Computed values

TlZr2AsSe2 in P-3m1, no. 164 | r2SCAN+rVV10 | modulus of rigidity 33 GPa | Young's modulus 85 GPa
BaBi2Ru8O24 in P21/m, no. 11 | r2SCAN+rVV10 | modulus of rigidity 42 GPa | Young's modulus 110 GPa
CuInMo3I8 in P-1, no. 2 | r2SCAN+rVV10 | modulus of rigidity 7 GPa | Young's modulus 19 GPa
SrTa2Se4 in Pbcm, no. 57 | r2SCAN+rVV10 | modulus of rigidity 40 GPa | Young's modulus 101 GPa
Na3AsSe3 in P213, no. 198 | r2SCAN+rVV10 | modulus of rigidity 13 GPa | Young's modulus 32 GPa
Mg11Zn4CrS16 in I4/mmm, no. 139 | DFT-r2SCAN | modulus of rigidity 52 GPa | Young's modulus 128 GPa
NaHf2Al7Si in P4/nmm | DFT-r2SCAN | modulus of rigidity 64 GPa | Young's modulus 152 GPa
X2-type Dy2SiO5 | DFT-r2SCAN | modulus of rigidity 59 GPa | Young's modulus 151 GPa
Mg26O25 in P4/mmm, no. 123 | DFT-r2SCAN | modulus of rigidity 127 GPa | Young's modulus 299 GPa
YFe4Ge2 in P42/mnm, no. 136 | DFT-r2SCAN | modulus of rigidity 31 GPa | Young's modulus 87 GPa
MoTeO6 in Pc, no. 7 | DFT-r2SCAN | modulus of rigidity 85 GPa | Young's modulus 189 GPa
VMo in Pm-3m, no. 221 | DFT-r2SCAN | modulus of rigidity 66 GPa
Co3Zn2 in P41212, no. 92 | DFT-r2SCAN | modulus of rigidity 66 GPa | Young's modulus 174 GPa
Co4IrPt4 in C2/m, no. 12 | DFT-r2SCAN | modulus of rigidity 87 GPa | Young's modulus 233 GPa
FeGa7(BAs4O16)(AsO4)5 in P1, no. 1 | r2SCAN+U | modulus of rigidity 24 GPa | Young's modulus 59 GPa
FeCoBe4 in F-43m, no. 216 | DFT-r2SCAN | modulus of rigidity 159 GPa | Young's modulus 357 GPa